Calculations on Zn3CoO4 (space group Pmn2_1) with r2SCAN+U yield a rms displacement at 298 K (O, a) of 0.084 Å, a rms displacement at 298 K (O, b) of 0.085 Å and a rms displacement at 298 K (O, c) of 0.088 Å.
Calculations on BaGa2GeS6 (space group P1) with DFT (r2SCAN) yield a strongest infrared line of 316 cm-1, a strongest infrared line's intensity of 363 km/mol, a total infrared intensity of 3081 km/mol and a highest polar longitudinal frequency of 419 cm-1.
Calculations on ordered CuGaTe0.5S1.5 (space group C2) with DFT (r2SCAN) yield an electron Frohlich coupling of 0.198, an electron polaron binding of 7.4 meV, an electron polaron mass of 0.16 m_e, a hole Frohlich coupling of 0.376, a hole polaron binding of 14 meV and a mean longitudinal polar phonon of 37 meV.
With DFT (r2SCAN), we obtain for M-fergusonite SmNbO4 an electronic permittivity of 4.45, an ionic permittivity of 15.6, a refractive index of 2.11, a birefringence of 0.109, a reflectance below the gap of 0.127 and an electronic polarisability of 9.92 Å³ per formula unit.
Calculations on CuMg2InS4 (space group I-42m) (at a temperature of 600 K) with DFT (r2SCAN) yield a frequency below which heat is carried in 100 nm grains (50%) of 52 cm-1 and a frequency below which heat is carried in 100 nm grains (90%) of 131 cm-1.
Calculations on InTe (space group R3m) with r2SCAN+rVV10 yield a rms displacement along one axis at 298 K (In) of 0.137 Å and a rms displacement along one axis at 298 K (Te) of 0.130 Å.
Calculations on SnSiS3 (space group P2_1/c) with r2SCAN+rVV10 yield a rms displacement at 298 K (Sn, a) of 0.137 Å, a rms displacement at 298 K (Sn, b) of 0.168 Å, a rms displacement at 298 K (Sn, c) of 0.132 Å, a rms displacement at 298 K (Si, a) of 0.110 Å, a rms displacement at 298 K (Si, b) of 0.121 Å and a rms displacement at 298 K (Si, c) of 0.087 Å.
With DFT (r2SCAN), we obtain for MnGa2 (space group P4/mmm) a strongest Raman line efficiency of 0 ×10⁻⁹ per cm per sr and a total Raman efficiency of 0 ×10⁻⁹ per cm per sr.